- MgNiO2 [P4/mmm], at 600 K: r2SCAN+U phonon thermal conductivity 19 W/m·K, phonon thermal conductivity of the isotopically pure crystal 20 W/m·K, lattice thermal conductivity at a grain size of 100 nm 11 W/m·K, lattice contribution to the thermal diffusivity 4.5 mm²/s, isochoric volumetric heat capacity 4.21 MJ/(m³ K), specific-heat-weighted anharmonic phonon linewidth in percent of frequency 2.6
- SrV2(P2O7)2 [P-1], at 300 K: r2SCAN+U phonon thermal conductivity 2.7 W/m·K, phonon thermal conductivity of the isotopically pure crystal 2.7 W/m·K, lattice thermal conductivity at a grain size of 100 nm 2.4 W/m·K, lattice contribution to the thermal diffusivity 1.3 mm²/s, isochoric volumetric heat capacity 2.15 MJ/(m³ K), specific-heat-weighted anharmonic phonon linewidth in percent of frequency 2.2
- TiRuIrAl [F-43m], at a temperature of 600 K: r2SCAN phonon thermal conductivity 12 W/m·K, phonon thermal conductivity of the isotopically pure crystal 12 W/m·K, lattice thermal conductivity at a grain size of 100 nm 7.8 W/m·K, lattice contribution to the thermal diffusivity 4.0 mm²/s, isochoric volumetric heat capacity 2.89 MJ/(m³ K), specific-heat-weighted anharmonic phonon linewidth in percent of frequency 0.72
- CuIrF6 [P-1], at a temperature of 600 K: r2SCAN phonon thermal conductivity 2.6 W/m·K, phonon thermal conductivity of the isotopically pure crystal 2.6 W/m·K, lattice thermal conductivity at a grain size of 100 nm 2.3 W/m·K, lattice contribution to the thermal diffusivity 0.80 mm²/s, isochoric volumetric heat capacity 3.23 MJ/(m³ K), specific-heat-weighted anharmonic phonon linewidth in percent of frequency 7.1
- SrSn(PO4)2 [C2/c], at 300 K: r2SCAN phonon thermal conductivity along the a axis 2.1 W/m·K, LTC along the b-axis 3.9 W/m·K, lattice thermal conductivity along the c axis 2.6 W/m·K
- rhombohedral La2NiMnO6 [R-3], at 300 K: r2SCAN+U phonon thermal conductivity along the a axis 2.4 W/m·K, LTC along the b-axis 2.4 W/m·K, lattice thermal conductivity along the c axis 2.9 W/m·K
- NdEr3S6 [P2_1/m], at a temperature of 600 K: r2SCAN phonon thermal conductivity 1.8 W/m·K, phonon thermal conductivity of the isotopically pure crystal 1.8 W/m·K, lattice thermal conductivity at a grain size of 100 nm 1.4 W/m·K, lattice contribution to the thermal diffusivity 1.0 mm²/s, isochoric volumetric heat capacity 1.75 MJ/(m³ K), specific-heat-weighted anharmonic phonon linewidth in percent of frequency 3.8
- BiNi2ScO6 [R3], at a temperature of 600 K: r2SCAN+U phonon thermal conductivity 4.9 W/m·K, phonon thermal conductivity of the isotopically pure crystal 4.9 W/m·K, lattice thermal conductivity at a grain size of 100 nm 3.1 W/m·K, lattice contribution to the thermal diffusivity 1.4 mm²/s, isochoric volumetric heat capacity 3.41 MJ/(m³ K), specific-heat-weighted anharmonic phonon linewidth in percent of frequency 3.3
- y-Y2Si2O7, at a temperature of 600 K: r2SCAN phonon thermal conductivity along the a axis 3.6 W/m·K, LTC along the b-axis 4.1 W/m·K, lattice thermal conductivity along the c axis 3.8 W/m·K
- Ba2GeAs2 [P2_1/c], at a temperature of 300 K: r2SCAN+rVV10 phonon thermal conductivity along the a axis 1.7 W/m·K, LTC along the b-axis 1.8 W/m·K, lattice thermal conductivity along the c axis 1.8 W/m·K
- 1:2 ordered perovskite Ba3MgTa2O9, at a temperature of 300 K: r2SCAN phonon thermal conductivity 6.1 W/m·K, phonon thermal conductivity of the isotopically pure crystal 6.1 W/m·K, lattice thermal conductivity at a grain size of 100 nm 4.3 W/m·K, lattice contribution to the thermal diffusivity 2.5 mm²/s, isochoric volumetric heat capacity 2.44 MJ/(m³ K), specific-heat-weighted anharmonic phonon linewidth in percent of frequency 1.6
- Na3Ca3AlP4 [P6_3mc], at a temperature of 600 K: r2SCAN phonon thermal conductivity 1.1 W/m·K, phonon thermal conductivity of the isotopically pure crystal 1.1 W/m·K, lattice thermal conductivity at a grain size of 100 nm 1.0 W/m·K, lattice contribution to the thermal diffusivity 0.64 mm²/s, isochoric volumetric heat capacity 1.75 MJ/(m³ K), specific-heat-weighted anharmonic phonon linewidth in percent of frequency 6.1
- PbTi3O7 [P2_1/m], at a temperature of 300 K: r2SCAN phonon thermal conductivity 2.8 W/m·K, phonon thermal conductivity of the isotopically pure crystal 2.8 W/m·K, lattice thermal conductivity at a grain size of 100 nm 2.3 W/m·K, lattice contribution to the thermal diffusivity 1.1 mm²/s, isochoric volumetric heat capacity 2.62 MJ/(m³ K), specific-heat-weighted anharmonic phonon linewidth in percent of frequency 4.1
- Na2UO4 [Pbam], at 300 K: r2SCAN phonon thermal conductivity along the a axis 2.2 W/m·K, LTC along the b-axis 2.2 W/m·K, lattice thermal conductivity along the c axis 7.8 W/m·K
- Rb2Ni2TeO6 [C2/m], at 600 K: r2SCAN+U phonon thermal conductivity along the a axis 2.1 W/m·K, LTC along the b-axis 2.1 W/m·K, lattice thermal conductivity along the c axis 1.3 W/m·K
- NiRhF6 [R-3], at 600 K: r2SCAN+U phonon thermal conductivity 4.9 W/m·K, phonon thermal conductivity of the isotopically pure crystal 4.9 W/m·K, lattice thermal conductivity at a grain size of 100 nm 4.1 W/m·K, lattice contribution to the thermal diffusivity 1.5 mm²/s, isochoric volumetric heat capacity 3.30 MJ/(m³ K), specific-heat-weighted anharmonic phonon linewidth in percent of frequency 5.2
- Ba2Zn2Bi2O [P6_3/mmc], at a temperature of 300 K: r2SCAN+rVV10 phonon thermal conductivity along the a axis 2.8 W/m·K, LTC along the b-axis 2.8 W/m·K, lattice thermal conductivity along the c axis 2.3 W/m·K
- Fr2Ti2O5 [C2/m], at a temperature of 600 K: r2SCAN+U phonon thermal conductivity along the a axis 1.7 W/m·K, LTC along the b-axis 2.0 W/m·K, lattice thermal conductivity along the c axis 0.81 W/m·K
- SrB2C2 [I4/mcm], at 600 K: r2SCAN phonon thermal conductivity 19 W/m·K, phonon thermal conductivity of the isotopically pure crystal 20 W/m·K, lattice thermal conductivity at a grain size of 100 nm 15 W/m·K, lattice contribution to the thermal diffusivity 6.5 mm²/s, isochoric volumetric heat capacity 2.86 MJ/(m³ K), specific-heat-weighted anharmonic phonon linewidth in percent of frequency 1.6
- MnGaTeO6 [C2/c], at a temperature of 300 K: r2SCAN+U phonon thermal conductivity 8.2 W/m·K, phonon thermal conductivity of the isotopically pure crystal 8.3 W/m·K, lattice thermal conductivity at a grain size of 100 nm 5.6 W/m·K, lattice contribution to the thermal diffusivity 2.9 mm²/s, isochoric volumetric heat capacity 2.83 MJ/(m³ K), specific-heat-weighted anharmonic phonon linewidth in percent of frequency 1.4
- CaN [C2/m], at a temperature of 600 K: r2SCAN phonon thermal conductivity along the a axis 2.1 W/m·K, LTC along the b-axis 4.4 W/m·K, lattice thermal conductivity along the c axis 3.3 W/m·K
- La2Si3O9 [P6_3/m], at a temperature of 300 K: r2SCAN phonon thermal conductivity along the a axis 3.1 W/m·K, LTC along the b-axis 3.1 W/m·K, lattice thermal conductivity along the c axis 2.9 W/m·K
- Li2MnSiO4 [Pc], at 600 K: r2SCAN+U phonon thermal conductivity along the a axis 4.1 W/m·K, LTC along the b-axis 3.3 W/m·K, lattice thermal conductivity along the c axis 3.7 W/m·K
- HgZn2O3 [Fdd2], at 300 K: r2SCAN phonon thermal conductivity along the a axis 1.6 W/m·K, LTC along the b-axis 1.3 W/m·K, lattice thermal conductivity along the c axis 1.7 W/m·K